DFT results

ScPO4 (space group #181) was studied in r2SCAN meta-GGA, where its 3d orbital population per Sc atom (occupied states) equals 1.2, its band center ε_3d − E_VBM of occupied Sc states equals -2.84 eV, its 3p orbital population per P atom (occupied states) equals 1.0, its band center ε_3p − E_VBM of occupied P states equals -4.68 eV, its 2p orbital population per O atom (occupied states) equals 5.0 and its band center ε_2p − E_VBM of occupied O states equals -2.35 eV.
Within r2SCAN meta-GGA, Sr2(O2)F2 (space group #12) is found to have an elastic constant C44 of 43.3 GPa, an elastic constant C55 of 35.8 GPa, an elastic constant C66 of 32.7 GPa, an elastic constant C15 of 4.9 GPa, an elastic constant C25 of -3.0 GPa and an elastic constant C35 of 7.2 GPa.
LaCu8Zn4 (space group I4/mmm) was studied in r2SCAN meta-GGA, where its spectral width of the hyperbolic regime equals 0.00 eV and its average interband ε₂ between 800 and 2500 nm equals 55.
the calcium magnesium aluminum nitride CaMg2Al2N4 (space group #8) was studied in r2SCAN meta-GGA, where its electron m* at 22° relative to [101] equals 0.30 m₀, its b-axis electron effective mass equals 0.35 m₀ and its electron m* at 4° relative to [10−1] equals 0.37 m₀.